DFT results

## ordered AlSb$_{0.125}$As$_{0.875}$ (F$\bar{4}$3m), Pd$_\text{Al}$, an ordered alloy, on the 16e site with 3 As + 1 Sb neighbours at a mean 2.49 Å
r2SCAN results
Bader charge of the Pd atom (defect charge +1): -0.18 e
Bader charge of the Pd atom (defect charge 0): -0.19 e
Bader charge of the Pd atom (defect charge -2): -0.28 e

## As vacancy near the pseudomorphic Al$_{0.25}$Ga$_{0.75}$As/GaAs(001) interface, 5.0 Å into the Al0.25Ga0.75As from interface 1, at a site bonded to 1 Al + 3 Ga
HSE06 results
remark: one site in one model; includes a wider rearrangement of the stack; not converged with the cell's size; this method missed its lab check
effective correlation energy U (charge -1): 0.57 eV

## 2H-phase WSe$_2$ (P63/mmc) with 2.08% Br-for-Se substitution (dopant concentration 6.7×10²⁰ cm⁻³), bulk layered crystal, periodic array of neutral dopants, at the undoped r2SCAN+rVV10 lattice, no spin-orbit coupling
TASK on r2SCAN+rVV10 geometries results
remark: not checked against measurements
energy of the conduction valley at 0.25 of the way from K to H relative to the band edge (undoped host): 0.096 eV
change on doping in the energy of the conduction valley at 0.25 of the way from K to H relative to the band edge: 0.103 eV
depth of the valence valley at K below the valence band edge (undoped host): 0.222 eV
change on doping in the depth of the valence valley at K below the valence band edge: -0.008 eV

## Cl-doped CdTe (F-43m, 9.0×10²⁰ cm⁻³, 6.25% of Te sites substituted), periodic array of neutral dopants, at the undoped r2SCAN+rVV10 lattice, no spin-orbit coupling
TASK on r2SCAN geometries results
remark: the same calculation in HSE06 missed its lab check; the mass is rough, as the band is strongly mixed; the sampled k-points may miss some valleys
optical effective mass of the electrons: 0.427 m_e
unscreened plasma energy: 1.71 eV